| Compound | Theory | Remark | Result |
|---|---|---|---|
| *IrCl₃ → *IrCl₂ + *Cl over Ir(111) | RPBE//rev-vdW-DF2 | it probably has a faster way to split | activation energy (E_a) relative to the adsorbed reactant state 0.43 eV; E_TS relative to the gas-phase reactant -2.62 eV |
| the reaction CH2CO* → CH2* + CO* on Ni-terminated δ-Ni2Si(100) (axes b < a < c) | optB88-vdW//rev-vdW-DF2 | the same calculation in rev-vdW-DF2 missed its lab check | activation energy (E_a) relative to the adsorbed reactant state 0.15 eV; E_TS relative to the gas-phase reactant -1.19 eV |
| splitting of SiI₃OH* into SiI₃* and OH* on the tetragonal MoSi₂(112) surface with silicon as the outermost layer | r²SCAN+rVV10//rev-vdW-DF2 | the same calculation in rev-vdW-DF2 missed its lab check; only an estimate, as no saddle converged; further bonds break past the saddle | activation energy (E_a) relative to the adsorbed reactant state 0.36 eV; E_TS relative to the gas-phase reactant -0.53 eV |
| the reaction Ti(CH3)* → Ti* + CH3* on Si-terminated C54-TiSi2(111) | RPBE//rev-vdW-DF2 | - | activation energy (E_a) relative to the adsorbed reactant state 0.39 eV |
| CNH(a) → NH(a) + C(a) on IrSi(011) (Si termination, b < a < c) | rev-vdW-DF2 | this method missed its lab check | activation energy (E_a) relative to the adsorbed reactant state 2.27 eV |
| *CHCHCHCHCO → *CCHCHCHCO + *H over Co(0001) | r²SCAN+rVV10//rev-vdW-DF2 | the same calculation in rev-vdW-DF2 missed its lab check | activation energy (E_a) relative to the adsorbed reactant state 0.56 eV |
| Al–Cl bond scission of AlCl* to Al* + Cl* over Ru(0001) | RPBE//rev-vdW-DF2 | - | activation energy (E_a) relative to the adsorbed reactant state 0.96 eV; E_TS relative to the gas-phase reactant -1.67 eV |
| Al–N(CH₃)₂ bond cleavage in Al(N(CH₃)₂)* to give Al* + N(CH₃)₂* on the Al-terminated (100) surface of RuAl | RPBE//rev-vdW-DF2 | - | activation energy (E_a) relative to the adsorbed reactant state 0.84 eV |
| reaction Ti(CH3CH(CH3)OH)(CH3CH(CH3)O)3(NH2)* → Ti(CH3CH(CH3)O)3(NH2)* + CH3CH(CH3)OH* on N/Ti-terminated TiN(100) | optB88-vdW//rev-vdW-DF2 | the same calculation in rev-vdW-DF2 missed its lab check | activation energy (E_a) relative to the adsorbed reactant state 0.65 eV |
| the reaction MoCpN* → Mo(Cp)* + N* on Mo/N-terminated β-Mo2N(001) | rev-vdW-DF2 | this method missed its lab check | activation energy (E_a) relative to the adsorbed reactant state 0.58 eV |
| the reaction Ta(NH2)F* → Ta(HF)(NH)* on N-terminated ε-TaN(10-11) | rev-vdW-DF2 | this method missed its lab check | activation energy (E_a) relative to the adsorbed reactant state 2.51 eV |
| the reaction CH3NCH2* → CH3NCH* + H* on Ni/Si-terminated NiSi(010) (axes b < a < c) | rev-vdW-DF2 | this method missed its lab check | activation energy (E_a) relative to the adsorbed reactant state 0.94 eV; E_TS relative to the gas-phase reactant -1.50 eV |